At the PBEsol level, CaInGeH (P3m1) shows a calculated smallest direct gap of 1.079 eV.
At the PBEsol level, Al₂WO₆ (P-31m) (under biaxial strain of -2.4% in the (0001) plane) shows a static dielectric constant of 21.5.
According to HSEsol, MgRh5 (P-62m) has a volume of 13.5 Å³/atom.
According to PBEsol, Ti₃Mn (Immm) has a volume of 14.7 Å³/atom.
According to PET-OMat-S (machine-learned potential), NaSrP (P4/nmm) has a bulk modulus of 23 GPa.
According to r2SCAN, ordered CuIn₀.₅Ga₀.₅O₂ (C2/m) has a shear modulus (Hill average) of 50.42 GPa, a Young's modulus (Hill average) of 136.4 GPa, a Poisson's ratio (Hill average) of 0.353, a longitudinal speed of sound in a polycrystal of 5.925 km/s and a transverse speed of sound in a polycrystal of 2.827 km/s.
At the r2SCAN level, LiCd₂GaSe₄ (I-4) shows a static dielectric constant of 9.2.
At the HISS level, Ta₂Si (P-3m1) ((10-10) biaxial strain, ε_∥ = -3%, ε_⊥ = 0) (remark: without LO-TO splitting) shows a highest zone-center phonon of 494 cm-1.
According to PBEsol, ordered MnIn₀.₅Al₀.₅ (P4/mmm) (constrained to the Mn₂InGa lattice) has a density of states within about 0.2 eV of the Fermi level of 0.426 states/eV per atom, a mean Fermi velocity of 4.246 10⁵ m/s, a spin polarisation near the Fermi level of -21.11 % and a largest spin moment on one atom of 2.481 μB.
According to PBEsol, chalcopyrite ZnSiN₂ has a formation energy of -0.93 eV/atom.
According to r2SCAN, Ga₂Se₃ (Imm2) (constrained to the Ga₂S₃ lattice) has a calculated smallest direct gap of 1.394 eV. When unstrained Ga2Se3 (α, sphalerite, F-43m) is measured, the smallest direct gap is 2.1 eV.
At the LDA level, ZrTiN2 (P-6m2) shows a formation energy of -2.06 eV/atom.